Simulation summary

crystal, case, functional, remark, "log₁₀ of the Arrhenius prefactor for desorption of the intact molecule, in s⁻¹, at 250 °C"
pristine TiN(100), "bis(ethylcyclopentadienyl)ruthenium adsorbed on a full inhibitor layer of pyrrole (bound by pyrrole → C4H4N* + ½ H2; 3.9 per nm²), in-plane cell area 1.78 nm²", transition-state theory on r2SCAN+rVV10, not checked against measurements; its electronic state is in doubt; with estimated vibrations, 18.2